Within HSE06 ΔSCF, a Hf atom (bonded to 1 H at 1.91 Å and 6 O at 2.04 to 2.19 Å; bonded to the added H; 3.3 Å into the amorphous HfO2 from the interface) at interstitial H (charge -1; 3.5 Å into the amorphous HfO2 from the interface) in a stack of amorphous HfO₂ film on amorphous Al₂O₃ (remark: atoms' shifts narrowly missed their lab check; one small model of the interface; includes a wider rearrangement of the stack; the frozen core made Hf's shifts 21% too large in test molecules) is found to have a core-level Hf 4f binding-energy shift (relative to the same atom without the defect) of -0.57 eV. Within PBEsol ΔSCF on HSE06 geometries, a Hf atom (bonded to 6 O at 1.95 to 2.32 Å; 3.4 Å from the defect's centre; 1.4 Å into the monoclinic HfO2 from the interface) at an O vacancy with added 2 H (charge +4; 0.1 Å into the amorphous SiO2 from the interface) in a stack of amorphous SiO₂ with a monoclinic HfO₂(001) overlayer (remark: atoms' shifts narrowly missed their lab check; one small model of the interface; the passivant doesn't stay bonded at the defect; a final state kept from drawing electrons into an empty level; the frozen core made Hf's shifts 21% too large in test molecules) is found to have a core-level Hf 4f binding-energy shift (relative to the same atom without the defect) of 1.08 eV, an initial-state part of the Hf 4f shift (relative to the same atom without the defect) of 1.09 eV and a final-state (screening) part of the Hf 4f shift (relative to the same atom without the defect) of -0.01 eV. A Hf atom (bonded to 5 O at 1.99 to 2.18 Å and 1 Hf at 3.56 Å; 2.0 Å from the defect's centre; 5.1 Å into the amorphous HfO2 from the interface) at an O vacancy (charge +1; spin moment 1 μB; 3.2 Å into the amorphous HfO2 from the interface) in a stack of a-HfO₂ on monolayer WS₂ was studied in r2SCAN ΔSCF on HSE06+D3(BJ) geometries (remark: atoms' shifts narrowly missed their lab check; one small model of the interface; the mean of any spin-split line; the frozen core made Hf's shifts 21% too large in test molecules), where its core-level Hf 4f binding-energy shift (relative to the same atom without the defect) equals 0.17 eV.